| Compound | System | Method | Remark | lg(k/s⁻¹) at 25 °C, reactant already adsorbed | lg(k/s⁻¹) at 250 °C, reactant already adsorbed | lg(k/s⁻¹) at 600 °C, reactant already adsorbed |
|---|---|---|---|---|---|---|
| Si(100)-(2×1), with one H on each dimer atom | etch step (*O)(*Si)(*SiH)SiF + HF(g) + H2O(g) → (*O)(*Si)SiF2 + *SiH2 + H2O(g) (HF breaking the Si-Si dimer bond, with H2O as the proton's relay; O inserted in one of its back bonds), 1.18 nm² cell | transition-state theory on ωB97M-V//r²SCAN+rVV10 with a CCSD(T) cluster correction | r2SCAN+rVV10 missed its lab check on barriers | -10.7 | -1.4 | 3.4 |